r2SCAN+SOC gives MnCoIrSn [F-43m] a spin magnetisation of 1.02 T.
r2SCAN meta-GGA predicts that RbY(SeO4)2 [P-3m1, trigonal] has a distance to the next valence band of 0.00 eV.
r2SCAN meta-GGA predicts that Au8Al2Bi [C2/m, monoclinic] has an energy of formation of -0.14 eV per atom.
r2SCAN meta-GGA gives Ir3GaAl2 [P4/mmm, tetragonal] an electrons per atom (filled shells, Al 3p) of 2.1 and a band centre from the Fermi level (filled shells, Al 3p) of -5.83 eV.
r2SCAN+U gives LiCr2TiO6 [P1, triclinic] a volume of 9.6 Å³ per atom.
r2SCAN meta-GGA predicts that DyPdPb [P-62m] has a plasma frequency of 3.05 eV, a rms Fermi velocity of 5.26 ×10⁵ m/s, a resistivity times mean free path of 29.2 ×10⁻¹⁶ Ω m², a lowest plasma frequency of 1.76 eV, a highest plasma frequency of 4.66 eV and a resistivity times mean free path along best axis of 13.6 ×10⁻¹⁶ Ω m².
r2SCAN meta-GGA predicts that Y5PdAu4 [P4/mmm, tetragonal] has an interband ε2 (3 eV) of 5.6 and an interband ε2 (5 eV) of 8.0.
r2SCAN+rVV10 gives C10H8N6 [P2_1, monoclinic] an electron mass (along b) of 1.5 m_e, an electron mass (at 5° from the normal to the bc plane) of 2.5 m_e and an electron mass (at 5° from c) of 6.3 m_e.